- tetragonal CsLiZnS2 [I-4m2]: LDA (remark: doubtful: it includes the strain energy of another functional's geometry) E_f -1.28 eV per atom
- tetragonal CrCo4 [I4/m]: MEAM (force field) (remark: without LO-TO splitting) ω_max(Γ) 246 cm⁻¹
- monoclinic NbW4Mo2 [Cm]: PBEsol D(E) averaged from about 0.2 eV below to about 0.2 eV above E_F 0.425 states/eV per atom
- CaTiCl5 [C2/c]: r2SCAN length of lattice vector a 11.13 Å, lattice parameter b 7.954 Å, c-axis lattice parameter 9.360 Å, mass density 2.342 g/cm3, average nearest-neighbour interatomic distance 2.450 Å, cell angle beta (conventional cell) 114.9 degrees
- CuCo2Sn2 [Pmma], +1.6% biaxial strain in the (100) plane, other dimensions held: PBEsol D(E) averaged from about 0.2 eV below to about 0.2 eV above E_F 0.685 states/eV per atom, electron spin polarization in an energy window around E_F -18.65 %, largest local magnetic moment (spin contribution) 0.405 μB, total energy per atom referenced to zero strain 7.675 meV per atom, average in-plane normal stress (+ tensile, − compressive) 5.338 GPa
- Cr8N [P42/mnm]: HSE06 D(E) averaged from about 0.4 eV below to about 0.4 eV above E_F 0.541 states/eV per atom
- tetragonal BeMn3Te4 [P-4m2], +0.75% uniaxial strain along [110]: r2SCAN atomic volume 29.3 Å^3/atom
- monoclinic FePd4Mn4 [C2/m]: PBEsol (remark: not the ground state) atomic volume 14.0 Å^3/atom
- InSH [Pm], -1% uniaxial strain along [001]: rev-vdW-DF2 atomic volume 22.7 Å^3/atom
- hexagonal SrInAs [P-6m2]: TM D(E) averaged from about 0.2 eV below to about 0.2 eV above E_F 0.397 states/eV per atom, mean Fermi velocity ⟨v_F⟩ 5.674 10⁵ m/s
- triclinic C11H6ClO3P [P-1]: HSE06+D3(BJ) computed bandgap 3.39 eV
- orthorhombic Hf2C3 [Cmcm]: LDA D(E) averaged from about 0.2 eV below to about 0.2 eV above E_F 0.151 states/eV per atom
- TaNb3S5Te3 [P3m1]: SCAN+rVV10 computed bandgap 0.00 eV
- rhombohedral Ba2TlVO6 [R-3]: mTASK (remark: doubtful) hole conductivity effective mass (directional harmonic mean) 0.730 m_0
- Ta5Cr4Mo [P4/mmm], on the lattice of Ta5W4Mo: r²SCAN+rVV10 D(E) averaged from about 0.2 eV below to about 0.2 eV above E_F 1.117 states/eV per atom
- orthorhombic Fe2Pt2Ni3 [Cmmm], +1% uniaxial strain along [100]: BEEF-vdW magnetic moment per atom 1.14 μ_B/atom
- monoclinic ordered HfSe0.75S0.25 [C2]: PBEsol frequency of the lowest Γ-point optical mode (negative values denote imaginary frequencies) 105.1 cm⁻¹
- monoclinic Sc4SbTe4 [C2/m]: r²SCAN+SOC computed bandgap 0.00 eV
- hexagonal Y2SnC [P6_3/mmc]: HISS atomic volume 22.3 Å^3/atom
- Sn3Si3C4Ge2 [P3m1], at 1 GPa: r²SCAN+rVV10 computed bandgap 0.00 eV
- antiperovskite tetracobalt nitride, at 4 GPa: LDA magnetic moment per atom 1.20 μ_B/atom
- Zn3MnO4 [Pmmm]: HSE06 E_f -1.52 eV per atom
- orthorhombic W2Co3Ag3 [Amm2], at 7.5 GPa: MS1 D(E) averaged from about 0.2 eV below to about 0.2 eV above E_F 0.929 states/eV per atom
- LiAgSnN2 [P-4m2]: LDA bulk modulus K 106 GPa
- tetragonal Nb3Au2 [I4/mmm]: LDA (remark: doubtful: it includes the strain energy of another functional's geometry) E_f -0.18 eV per atom
- orthorhombic Zr3NbTi2Ge4 [Amm2], +0.8% biaxial strain in the (100) plane: r2SCAN atomic volume 18.1 Å^3/atom
- orthorhombic PdNi2B [Cmcm], +1% biaxial strain in the (001) plane, other dimensions held: PBEsol D(E) averaged from about 0.2 eV below to about 0.2 eV above E_F 0.648 states/eV per atom, total energy per atom referenced to zero strain 3.197 meV per atom, average in-plane normal stress (+ tensile, − compressive) 4.973 GPa
- tetragonal RuCuC5N6O [I4mm]: PET-OMat-S (machine-learned potential) (remark: without LO-TO splitting) ω_max(Γ) 2245 cm⁻¹
- orthorhombic WCo5 [Cmmm], +2.4% biaxial strain in the (001) plane: v2-sregTM magnetic moment per atom 0.86 μ_B/atom
- Cd2Hg2Te3S [P1]: PBEsol (remark: doubtful: it relaxed to a cell whose proportions differ from the given one's by over 8%) G_Hill 14.03 GPa, VRH Young's modulus 38.15 GPa, Hill-averaged Poisson ratio 0.359, polycrystalline P-wave velocity 3.071 km/s, v_t (polycrystal) 1.439 km/s, Θ_D (elastic) 152.1 K
- triclinic HfGeSn2Se8 [P-1]: rMS-RPBEl computed bandgap 0.00 eV
- triclinic La4Ni3PtO10 [P-1], -2% biaxial strain in the (001) plane: r2SCAN largest local magnetic moment (spin contribution) 1.625 μB, total energy per atom referenced to zero strain 8.868 meV per atom, average in-plane normal stress (+ tensile, − compressive) -5.286 GPa